Calculated properties

A Ga atom (bonded to 4 O; 3.50 Å from the defect) at an O vacancy (charge +2; the missing O was bonded to 1 Ga and 2 Zn; nearest metals Zn at 2.2 Å, Ga at 2.7 Å, Zn at 2.8 Å, Zn at 3.0 Å and Ga at 3.5 Å) in amorphous InGaZnO4 (cooled at 3 K/ps) was studied in HSE06 on r2SCAN geometries (remark: such values missed their lab check; a learned potential made the glass; includes a lasting rearrangement of the glass), where its ⁷¹Ga QCC (C_Q) equals 18.7 MHz.
a regular Si-O bond near the interface of SiO$_{2}$ on Si(001) (0.7 Å into the amorphous SiO2 from interface 1, total charge 0, reaction: among the atoms of Si-O + HCl, a step that breaks Cl-H and forms Si-Cl and O-H) was studied in r2SCAN meta-GGA (remark: one path at one site in one model; not checked against measurements), where its formation energy of the initial state from the neutral site and gas-phase HCl equals -0.18 eV and its energy of the final state with respect to the neutral site plus free HCl equals 1.31 eV.
The reaction SiH3(g) + H* → SiH4(g) (abstraction by a radical) at a surface Sn atom next to Ge on Ge(001)-2x1:H (2.56 nm² simulation cell) was studied in r2SCAN+rVV10 (remark: this method missed its lab check on barriers; no saddle was found), where its E$_{a}$ from the start of the path equals 0.00 eV and its energetic span δE, max(E$_{j}$ − E$_{i}$) with state j after state i, desorption included equals 0.22 eV.
Within LAK on r2SCAN geometries, an O atom (bonded to 2 In and 1 Ga; 3.81 Å from the defect) at an O vacancy holding one H (charge +1; as H on metal; the missing O was bonded to 2 In and 1 Ga; nearest metals In at 1.9 Å, Ga at 2.0 Å, In at 2.5 Å, In at 3.4 Å and In at 3.4 Å) in amorphous indium gallium oxide with an atomic In:Ga ratio of 2:1 (remark: such values missed their lab check; a learned potential made the glass) is found to have a ¹⁷O quadrupolar coupling constant C_Q of 2.90 MHz.
Within RPBE-D3//r2SCAN+rVV10, TaCl$_{5}$ adsorbate on a clean bixbyite In$_{2}$O$_{3}$(111) slab (molecular adsorption, coverage 0.56 nm⁻²) (remark: not checked against measurements; partly dissociated, with a bond stretched by over 18%; at best metastable, as a reacted form is lower in r2SCAN+rVV10) is found to have an adsorption energy (negative if bound) of -2.43 eV.
Within DD-PBE0 on HSE06 geometries, F on O's site next to Ti on Hf's site in HfSiO4 (I41/amd) (charge 0, spin 1/2, about Cs symmetry, nucleus: Si with 4 O at 1.62 to 1.63 Å, 3.45 Å from the atom with the most spin) (remark: the isotropic part lacks core polarization) is found to have an isotropic ²⁹Si hyperfine parameter A$_{iso}$ of -5.35 MHz and a ²⁹Si anisotropic hyperfine parameter b (with A∥ = a + 2b) of -0.67 MHz.
Within HSE06 hybrid DFT, the ($\mathrm{v_{N}}$–$\mathrm{Li_{Ga}}$) defect complex in wurtzite GaN (0 charge state, S = 1/2, symmetry close to Cs) (remark: this charge is never the stable one) is found to have a N↑ − N↓ summed over all Ga atoms of 0.62 electrons, a N↑ − N↓ summed over all Li atoms of 0.06 electrons and a N↑ − N↓ summed over all N atoms of 0.33 electrons.
Within rev-vdW-DF2, the band of the Hf-F stretch of F bonded to two Hf (mixed with the antisymmetric Hf-F stretch of F bonded to three Hf; the higher in wavenumber of 2 such; 9 modes per cell) on fluorinated monoclinic HfO2(-111), with 18.3 F per nm² (slab model with a cell area of 1.3 nm²) (remark: not checked against measurements) is found to have a surface-normal component of the infrared intensity per cell of 52 km/mol.
The band of the O-H stretch of weakly hydrogen-bonded OH bonded to Hf and Si (mixed with the O-H stretch of hydrogen-bonded OH bonded to Si; one mode per cell) at the reacting site after the step O-HfCl3* + glycol → O-HfCl2(OCH2CH2OH)* + HCl (earlier: HfCl4 binds at O-H and loses Cl as HCl) on (101)-oriented alpha-cristobalite SiO$_{2}$ with 4.9 Q3 Si-OH surface sites per nm² (slab model with a cell area of 1.6 nm²) was studied in r2SCAN+rVV10 (remark: such values missed their lab check in r2SCAN+rVV10; the product may have lower forms), where its harmonic vibrational frequency equals 3667 1/cm and its harmonic wavenumber ν̃ of the deuterated analogue (D instead of H) equals 2669 1/cm.
Within rev-vdW-DF2, the elementary step Ru(CO)$_{5}$* + * → Ru(CO)$_{4}$* + CO* on Ru(0001) (remark: this method puts whole depositions too far uphill; a ligand is bound by another atom than usual) is found to have a surface reaction energy ΔE, each adsorbate in its own cell of -0.22 eV.
gaseous CoCl2(thf)⁺ (cation of: dichloro(tetrahydrofuran)cobalt) was studied in ωB97M-V//ωB97X-D3(BJ), where its ground-state multiplicity equals 5.
the transition state of the gas-phase protolysis Pt(MeCp)(CH3)(OH)2 + H2O → Pt(MeCp)(OH)3 + CH4 (on the S = 0 spin surface) was studied in ωB97X-D3(BJ), where its abs(ν$_{imag}$) equals 1314 1/cm and its Σq_Hirshfeld (atoms of reactant 1) equals 0.09 e.
Within r2SCAN+rVV10 on r2SCAN geometries, one impact of a neutral 25 eV H atom on monolayer of WS2 (incident along the normal, on a line that passes 0.49 Å from S at the top and 1.42 Å from W 1.6 Å below the top, slab at 0 K, at the moment of the greatest force on the projectile) (remark: not checked against measurements; the pseudopotentials make the closest collision's repulsion too low; one trajectory, not a mean) is found to have an E$_{pot}$ − E$_{pot}$(slab at rest, projectile at ∞) of 23.13 eV.
Within G0W0@ωB97X-D3(BJ)//ωB97X-D3(BJ), gaseous ZnMe2(py) (name: dimethyl(pyridine)zinc) is found to have a binding energy of occupied level 1 counted down from the HOMO, degenerate levels counted once of 8.6 eV.
An O atom (bonded to 2 In and 1 Ga; to 3 In and 1 Ga without the defect; 3.45 Å from the defect) at an O vacancy with one H 2.3 Å away (charge -1; as H on metal; the missing O was bonded to 1 In and 2 Ga; the metals nearest to the vacant site are Ga at 1.7 Å, In at 1.7 Å, Ga at 2.2 Å, Zn at 3.2 Å and In at 3.2 Å) in amorphous multicomponent oxide with In, Ga and Zn cations in a mole ratio of 2:1:1 was studied in r2SCAN meta-GGA (remark: such values missed their lab check; a learned potential made the glass; it may ionize in a larger cell; metals trap two of the electrons, and in HSE06 such forms are almost never as stable as charge +1; the sign means little, as η is near 1), where its ¹⁷O quadrupolar coupling constant C_Q equals 4.31 MHz and its quadrupole asymmetry parameter η equals 0.93.
a short-circuited Nb(111)/wurtzite Al$_{0.67}$Sc$_{0.33}$N(0001)/Nb(111) capacitor (8 cation planes thick, ordered alloy with zigzag chains of the rarer cation, bcc Nb strained to fit the film, abrupt single-domain model, planes counted from the interface that the polarization points away from) was studied in r2SCAN+rVV10 (remark: not checked against measurements; the electrode is strained by up to 5.3%), where its out-of-plane polar offset Δz(cation–anion) at cation plane 7 equals 0.50 Å and its out-of-plane polar offset Δz(cation–anion) at cation plane 8 equals 0.52 Å.
Within r2SCAN on HSE06 geometries, $\mathrm{Tc_{Mg}}$ in magnesium oxide (MgO) (Fm$\bar{3}$m) (charge +2, spin 3/2, about Oh symmetry, nucleus: O with 1 Tc at 2.02 Å and 5 Mg at 2.15 to 2.24 Å, 2.02 Å from the atom with the most spin, mean of 6 alike) is found to have a nuclear quadrupole coupling constant of ¹⁷O of -2.90 MHz and a spin-up minus spin-down electron count in the atom's Voronoi cell of 0.105 electrons.
Si on Al's site next to interstitial N in wurtzite AlN (P63mc) (charge +1, spin 1/2, about Cs symmetry, nucleus: N with 1 N at 1.35 Å, 1 Si at 1.70 Å and 3 Al at 2.17 to 2.24 Å, part of the defect and with the most spin) was studied in r2SCAN on HSE06 geometries (remark: in a test radical the isotropic part was over 25% off the all-electron value), where its ¹⁴N isotropic hyperfine coupling constant equals 28.7 MHz and its dipolar hyperfine coupling T of ¹⁴N (A∥ = A$_{iso}$ + 2T) equals 25.5 MHz.
An O atom (bonded to 1 In and 3 Zn; 2.24 Å from the defect) at an O vacancy holding one H (charge -1; as H on metal; the missing O was bonded to 3 In and 1 Zn; nearest metals In at 2.0 Å, Zn at 2.4 Å, In at 2.4 Å, In at 2.5 Å and Zn at 2.9 Å) in amorphous multicomponent oxide with In, Ga and Zn cations in a mole ratio of 2:1:3 was studied in r2SCAN meta-GGA (remark: such values missed their lab check; a learned potential made the glass; metals trap two of the electrons, and in HSE06 such forms are almost never as stable as charge +1; includes a lasting rearrangement of the glass), where its ¹⁷O quadrupolar coupling constant C_Q equals 2.84 MHz and its quadrupole asymmetry parameter η equals 0.40.
Within HSE06 on r2SCAN geometries, an O atom (bonded to 1 In and 3 Zn; 3.13 Å from the defect) at an O vacancy (charge 0; the missing O was bonded to 4 Zn; nearest metals Zn at 1.7 Å, Zn at 1.7 Å, Zn at 1.8 Å, Zn at 2.4 Å and Zn at 3.2 Å) in amorphous indium zinc oxide with an atomic In:Zn ratio of 1:5 (remark: such values missed their lab check; a learned potential made the glass; the sign means little, as η is near 1) is found to have a ¹⁷O quadrupolar coupling constant C_Q of 1.92 MHz.
Within LAK on r2SCAN geometries, an O atom (bonded to 3 In and 1 Ga; 3.83 Å from the defect) at interstitial H (charge +1; as a hydroxyl; nearest metals In at 2.4 Å, In at 2.6 Å, Ga at 2.8 Å, In at 2.8 Å and In at 3.0 Å) in amorphous indium gallium oxide with an atomic In:Ga ratio of 3:1 (remark: such values missed their lab check; a learned potential made the glass; includes a lasting rearrangement of the glass) is found to have a ¹⁷O quadrupolar coupling constant C_Q of 2.86 MHz.
near-surface diffusion of B deeper into Al/Ru-terminated RuAl(110) (θ_B = 1.3 atoms/nm², lowest surface minimum → lowest subsurface minimum ≤ 2.15 Å deep) was studied in BEEF-vdW on rescaled rev-vdW-DF2 geometries (remark: not checked against measurements), where its overall ΔE‡ (no ZPE correction) equals 0.81 eV.
An O atom (bonded to 4 Hf at 2.11 to 2.59 Å; 4.5 Å from the defect's centre; 3.4 Å into the amorphous HfO2 from the other interface) at an O vacancy (charge +1; spin moment 1 μB; 4.1 Å into the amorphous HfO2 from the interface) in a stack of HfO$_{2}$ on Al$_{2}$O$_{3}$ (both amorphous) was studied in r2SCAN ΔSCF on HSE06 geometries (remark: atoms' shifts narrowly missed their lab check; one small model of the interface; the mean of any spin-split line; includes a wider rearrangement of the stack), where its O 1s BE shift vs. the same atom without the defect equals 0.22 eV.
gaseous RuOCl4 (name: tetrachlorooxoruthenium) was studied in binary-encounter-Bethe (BEB) theory on G0W0 levels//ωB97X-D3(BJ) (remark: not checked against measurements), where its maximum total electron-impact ionization cross section equals 19.7 Å² and its peak position of the electron-impact ionization cross section equals 74 eV.